Calculated properties

We ran HSE06 on a 2D sheet of MoSSe and found that its calculated widest gap near the Fermi level is 1.954 eV and its calculated gap between filled and empty levels is 1.954 eV.

We ran PBE+D4 on the (11-20) surface of LaCu2 (P6/mmm) (10.7 Å film) (remark: doubtful: it includes the strain energy of another functional's geometry) and found that its surface energy is 1.5 J/m².

When monoclinic TaSnS3Se (Pm, No. 6) is calculated with MACE-MPA-0 (machine-learned potential) (remark: doubtful: it includes the strain energy of another functional's geometry), the energy of formation is -0.6 eV per atom.

We ran WC on O-site P (4-fold site) in trigonal ordered Hg0.5Zn0.5O (P3m1, No. 156) (site fraction 1/18) and found that its net spin moment of the cell is 1.067 μB and its largest spin moment on one atom is 0.318 μB.